Formula	Case	Theory	Remark	net GPC (Mo, 100 °C) [atoms/nm²]	net GPC (Mo, 200 °C) [atoms/nm²]	net GPC (Mo, 300 °C) [atoms/nm²]
Mo(110) surface under thermal ALD of Mo with Mo(C6H6)2, O3 and H2 supplied in turn	doses: 10 Pa for 2 s then 100 Pa for 10 s then 100 Pa for 10 s, with 5 s purges	a mean-field microkinetic model on optB88-vdW//rev-vdW-DF2 (worse than guessing on published processes)	this model missed its lab check; the model has no sink for the precursor's carbon, so any that stays limits growth; saturation is unsure, as dense layers rebuild the surface; no growth of Mo, with solid MoO2 favoured; that may be false, as this functional puts deposition too far uphill; the lack of growth may be false, as a ligand can't leave in the model	0.00	0.00	0.00